First-principles data

CsK4H5 (C2/m) (-0.5% biaxial strain in the (001) plane) was studied in DFT-PBEsol, where its static εr equals 9.